| compound | space group | case | functional | remark | result | experimental value |
|---|---|---|---|---|---|---|
| triclinic Y$_{2}$TaNbO$_{8}$ | P-1, triclinic | (2,2) superlattice | PBEsol | - | direction-averaged hole mass m$_{h}$ (harmonic mean) 1.775 m₀ | - |
| zinc-blende AlP | F-43m | - | LDA | - | bulk modulus B$_{0}$ 87 GPa | bulk modulus 95 GPa |
| hexagonal Fe$_{2}$SbTe | P-6m2, hexagonal | - | r2SCAN | - | N(E) within ~0.4 eV of E$_{F}$ 0.868 states/eV per atom; spin polarisation near the Fermi level -38.71 %; maximum local spin moment 1.949 Bohr magnetons | - |
| monoclinic Mo$_{2}$W$_{2}$SeTe$_{7}$ | Pm, monoclinic | (2,2) superlattice | rev-vdW-DF2 | - | CBM effective mass 0.54 m₀ | - |
| hexagonal YAgSn | P6$_{3}$mc, hexagonal | - | r2SCAN | - | N(E) within ~0.4 eV of E$_{F}$ 0.163 states/eV per atom | - |
| Fe4PdPtNi2 | P4/mmm | 1 + 1 superlattice | LAK | - | N(E) within ~0.4 eV of E$_{F}$ 0.553 states/eV per atom; spin polarisation near the Fermi level -55.83 %; maximum local spin moment 3.098 Bohr magnetons | - |
| TiSSe | - | isolated sheet, 180°-twisted bilayer, S-on-Ti stacking | PBE+D3(BJ) | - | lattice parameter a 3.421 Å; mean nearest-neighbour distance 2.453 Å; thickness between the outermost atoms 8.888 Å; distance between the centres of the two layers 5.890 Å | - |
| monoclinic Ni$_{3}$Sn$_{2}$Sb$_{2}$ | Cm, monoclinic | - | PET-OMat-S (machine-learned potential) | - | bulk modulus B$_{0}$ 98 GPa | - |
| trigonal HfTiTa$_{2}$Nb$_{2}$C$_{6}$ | P3m1, trigonal | (1,1) superlattice | PET-OMat-S (machine-learned potential) | - | E$_{f}$ -0.73 eV/atom | - |
| LaThZn4 | Pmma | 2 + 2 superlattice | r2SCAN+SOC | doubtful: it includes the strain energy of another functional's geometry | E$_{f}$ -0.34 eV/atom | - |
| tetragonal In$_{2}$NAs | P-4m2, tetragonal | - | PBEsol | - | N(E) within ~0.4 eV of E$_{F}$ 0.210 states/eV per atom | - |
| monoclinic HfZrTi$_{2}$N$_{2}$ | Pm, monoclinic | (1,1) superlattice | PBE | - | calculated bandgap 0.00 eV | - |
| TiVGe2Si2 | F222 | 1 + 1 superlattice | SevenNet-l3i5 (machine-learned potential) | - | atomic volume 14.3 Å3/atom | - |
| Ta2CN | P-6m2 | 3 + 3 superlattice | MACE-MPA-0 (machine-learned potential) | - | atomic volume 11.2 Å3/atom | - |
| Mn2Ni2SeSTe2 | P3m1 | 1 + 1 superlattice | AM05 | - | magnetization M 0.81 Bohr magnetons per atom | - |
| WSTe | - | isolated sheet | PBE | doubtful | electron affinity χ 2.99 eV | - |
| tungsten(IV) selenide | - | isolated sheet, two monolayers in the same orientation, selenium above tungsten | PBE | doubtful | ionization potential 5.00 eV | - |
| monoclinic GaAlSbAs | Cm, monoclinic | (2,2) superlattice | PBEsol | - | calculated density 4.725 g/cm³; mean nearest-neighbour distance 2.509 Å; lattice parameter a 13.83 Å; b 4.181 Å; c 7.242 Å; conventional unit cell angle β 100.1 ° | - |
| TaNbSi2C4 | P3m1 | 1 + 1 superlattice | WC | doubtful: it includes the strain energy of another functional's geometry | E$_{f}$ 0.08 eV/atom | - |
| trigonal In$_{3}$GaTe$_{2}$SeS | P3m1, trigonal | (3,3) superlattice | LDA | doubtful: it includes the strain energy of another functional's geometry | E$_{f}$ -0.36 eV/atom | - |
| orthorhombic ordered Ba$_{1.5}$Sr$_{0.5}$Sb | Immm, orthorhombic | - | optB88-vdW | - | N(E) within ~0.4 eV of E$_{F}$ 0.442 states/eV per atom; VRH shear modulus G 15.33 GPa; isotropic Young's modulus in the Voigt–Reuss–Hill (VRH) scheme 38.57 GPa; maximum zone-centre phonon frequency ω$_{max}$ of the modelled cell 116.0 1/cm | - |
| orthorhombic In$_{4}$Ga$_{2}$Sb$_{3}$As$_{3}$ | Pmn2$_{1}$, orthorhombic | (2,2) superlattice | r2SCAN | - | avg. distance from As to its 4 NNs 2.611 Å | - |
| BiSbSe$_{2}$Te | - | isolated sheet, 180°-twisted bilayer, Se-on-Te stacking | r2SCAN+D3(BJ) | doubtful | electron affinity χ 4.57 eV | - |
| monoclinic Co$_{4}$AgAuZn$_{2}$ | P2/m, monoclinic | (1,1) superlattice | LDA | - | N(E) within ~0.4 eV of E$_{F}$ 1.124 states/eV per atom; spin polarisation near the Fermi level -56.99 %; maximum local spin moment 1.346 Bohr magnetons | - |